Simulation summary

Formula & Symmetry & System & Functional & Remark & Result \\
\hline
c-silicon & - & cobalt interstitial defect (Co_{i}), charge +1, spin 1, about Td symmetry, nucleus: Si with 4 Si at 2.36 to 2.39 Å and 1 Co at 2.74 Å, 2.74 Å from the atom with the most spin, mean of 6 alike & PBEsol on HSE06 geometries & - & atomic spin population (Voronoi partitioning) 0.011 electrons \\
3C-SiC & F-43m & O on C's site, 3C polytype, charge +1, spin 1/2, about Td symmetry, nucleus: Si with 4 C at 1.88 to 1.92 Å, 2.99 Å from the atom with the most spin, mean of 12 alike & PBEsol on HSE06 geometries & the cell is far too small for this state & atomic spin population (Voronoi partitioning) 0.009 electrons \\
baddeleyite-type hafnium oxide & - & defect pair of an oxygen vacancy and a substitutional fluorine impurity at the oxygen site (V_{O}–F_{O}), charge -2, spin 1/2, on the O site with 4 Hf at a mean 2.20 Å and the O site with 3 Hf at a mean 2.08 Å, about C1 symmetry, nucleus: Hf with 6 O at 2.13 to 2.32 Å, 3.17 Å from the atom with the most spin & HSE06 hybrid DFT & - & atomic spin population (Voronoi partitioning) 0.184 electrons; spin-up minus spin-down s occupation in the atom's PAW sphere 0.003 electrons; N_p↑ − N_p↓ in the atom's PAW sphere 0.004 electrons; atomic d spin population ρ_d (PAW sphere) 0.105 electrons \\
alpha-quartz silica & - & substitutional chromium impurity at the silicon site (Cr_{Si}), charge -2, spin 2, about C2 symmetry, nucleus: Cr with 4 O at 1.97 to 1.98 Å, part of the defect and with the most spin & PBEsol on HSE06 geometries & - & atomic spin population (Voronoi partitioning) 3.573 electrons \\
A-type lanthanum oxide & - & substitutional aluminum impurity at the lanthanum site (Al_{La}), charge -1, spin 1/2, about Cs symmetry, nucleus: La with 7 O at 2.35 to 2.70 Å, 6.81 Å from the atom with the most spin & r²SCAN on HSE06 geometries & the cell is far too small for this state & atomic spin population (Voronoi partitioning) 0.004 electrons \\
beta-silicon nitride & P63/m & platinum interstitial defect (Pt_{i}), charge +1, spin 1/2, about Ci symmetry, nucleus: Si with 4 N at 1.73 to 1.78 Å, 3.45 Å from the atom with the most spin, mean of 4 alike & r²SCAN on HSE06 geometries & - & atomic spin population (Voronoi partitioning) 0.003 electrons \\